Simulation summary

When CsRb2ScF6 (space group Fm-3m) is calculated with HISS (remark: doubtful: it includes the strain energy of another functional's geometry), the alloy formation enthalpy from the Fm-3m parent compounds Cs$_{3}$ScF$_{6}$ and Rb$_{3}$ScF$_{6}$ is 45.42 meV per atom.
When Cs2RbScF6 (space group Fm-3m) is calculated with DFT-PBEsol (remark: doubtful: the cell and its end members may not have kept one structure), the alloy formation enthalpy from the Fm-3m parent compounds Cs$_{3}$ScF$_{6}$ and Rb$_{3}$ScF$_{6}$ is -33.81 meV per atom.